Calculated properties

Co₂NiGaSn₂ (space group Cmmm, orthorhombic) by DFT (r2SCAN) → computed band gap 0.00 eV
Mg₃NiO₄ (space group I4/mmm, tetragonal) by r2SCAN+U+rVV10 → computed band gap 4.05 eV
BaIn₄Se₇ (space group Pc, monoclinic) by hybrid DFT (HSE06) → computed band gap 2.09 eV
MgIn₂GeP₄ (space group I4̄2m, tetragonal) by hybrid DFT (HSE06) → computed band gap 2.07 eV
Ta9C5 (space group R-3m) by DFT-PBEsol → computed band gap 0.00 eV
InWO₄ (space group Pmn2₁, orthorhombic) by DFT (r2SCAN) → computed band gap 3.31 eV
Be₂Si₂C₃ (space group I4̄m2, tetragonal) by DD-RSH-CAM → computed band gap 1.65 eV
AgSi₂P₃ (space group Cmc2₁, orthorhombic) by HSEsol → computed band gap 1.71 eV
dibismuth triselenide (space group P3̄m1, trigonal) by HSE06+D3 (remark: without spin-orbit coupling) → computed band gap 0.76 eV [expt.: Bi2Se3 (tetradymite type, R-3m): band gap 0.28 eV]
Cu₂AlO₃ (space group Pmmn, orthorhombic) by r2SCAN+U+rVV10 → computed band gap 0.34 eV
ScVCoB₆ (space group Pbam, orthorhombic) by DFT (r2SCAN) → computed band gap 0.00 eV
Ba₂GeSb₄S₁₀ (space group P4₂/mbc, tetragonal) by an optimally tuned hybrid with spin-orbit coupling → computed band gap 2.10 eV